Calculated properties

r2SCAN meta-GGA run on La₃B₂N₃ [P2/m, #10] finished: lightness in the CIE L*a*b* color space = 63, CIE 1976 a* coordinate = 0.00, b* (CIELAB color) = 7, metric chroma C*ab = 7
r2SCAN meta-GGA run on Au₅Y [F4̄3m, #216] finished: C11 = 165 GPa, C12 = 116 GPa, C44 = 29.7 GPa